Task: estimate the DFT-PBE result for the ordered Cs0.5Li0.5Ir2Si2(001) surface in P4/mmm.
Answer: surface energy 0.26 J/m²

Task: estimate the r2SCAN+rVV10 result for NaThPb4 in P4/mmm.
Answer: net moment 0.00 μB per atom

Task: estimate the DFT (r2SCAN) result for Ca2P2O7 (dicalcium diphosphate) in P2_1/c.
Answer: net moment 0.00 μB per atom

Task: estimate the DFT (r2SCAN) result for La3SbS3 in Cc.
Answer: volume 26.5 Å³ per atom

Task: estimate the VASP (PBEsol with hybrid band edges) result for Na-doped ZnSe (10^18 cm⁻³) grown at 1000 °C with an anion share of 1.
Answer: log10 of the compensating charge per cm³ 17.57 and supersaturation -0.0479 eV

Q: What does DFT (r2SCAN) give for Ra2CaF6 in P-3?
A: The density is 6.41 g/cm³, the energy above competing phases is 30 meV/atom and the cohesive energy is 5.24 eV/atom.

Task: estimate the r2SCAN+rVV10 result for the SrZrPt2(001) surface in Pmmn.
Answer: surface energy 0.56 J/m²

Q: What does DFT (r2SCAN) give for the PtGa(11-20) surface in P6_3/mmc?
A: The surface energy is 1.27 J/m².